DFT results

Co₄GaGe₅ [No. 164] was studied in r²SCAN, where its net magnetization equals 0.00 μB per atom. GaPt₂Zn [No. 139] was studied in r²SCAN, where its incompressibility equals 194 GPa. Within r²SCAN+D4, BiCu₂S₂SbSe₂ [No. 31] is found to have a shear modulus of 25 GPa and an elastic modulus of 65 GPa. CoFeTi(103) surface [No. 74] was studied in r²SCAN, where its work function equals 4.32 eV. MoN₂Y(102) surface [No. 62] was studied in r²SCAN, where its surface energy γ equals 2.03 J m⁻². MgO [No. 140] was studied in r²SCAN0, where its theoretical electronic band gap equals 5.84 eV. Measurements on MgO (magnesia, Fm-3m) find a band gap of 7.8 eV. Within r²SCAN+rVV10, Ac₄AsP₃ [No. 221] is found to have a volume of 31.6 Å³ per atom. N₁₀Ti₂W₇ [No. 127] (NSP calculation) was studied in r²SCAN, where its calculated density equals 12.09 g/cm^3, its cohesive energy per atom equals 6.70 eV per atom and its total DOS at the Fermi energy equals 0.203 per eV per atom. Within r²SCAN+rVV10, ClEr₃O₃Se [No. 166] is found to have a volume of 17.3 Å³ per atom. Within r²SCAN, C₂₀Si₁₉ [No. 157] is found to have a net magnetization of 0.00 μB per atom. The Clᵢ defect in Al₄GeO₈ [No. 14] was studied in the study of a defect (r²SCAN, against HSE06's band edges), where its mid-gap defect formation energy in the most favourable chemical-potential limit equals 9.80 eV and its chlorine interstitial defect formation energy relative to the pure element, with the Fermi level at midgap equals 8.60 eV. Ba₂NO₈STa₇ [No. 129] was studied in r²SCAN, where its net magnetization equals 0.00 μB per atom. The (10-13) surface of CuScS2 [P3m1] was studied in r²SCAN, where its surface energy γ equals 0.60 J m⁻². Within HSE06, Lu3Al3Ti2O12 [Ia-3d] is found to have a theoretical electronic band gap of 2.92 eV. Within r²SCAN, CHfN₄Sc₃ [No. 65] is found to have an enthalpy of formation of -1.65 eV per atom. Sn(SO4)F2 [P4/n] was studied in G0W0 from r²SCAN, where its bandgap calculated with G0W0 equals 8.58 eV.